Simulation summary

HSE06 hybrid DFT gives Rb₄ZnSb₂ (space group R3̄m, no. 166) a me* of 0.24 m₀.

HSE06 hybrid DFT gives LiMgSeCl (space group R3m) a me* of 0.30 m₀.

r2SCAN+D3(BJ) gives In5Ga2As7 (space group I-4m2) (remark: doubtful: the gap is so narrow that the bands may be inverted) a me* of 0.02 m₀.

r2SCAN+rVV10 gives LiAuAs₂ (space group C2/m, no. 12) (remark: doubtful: the gap is so narrow that the bands may be inverted) a me* of 0.24 m₀.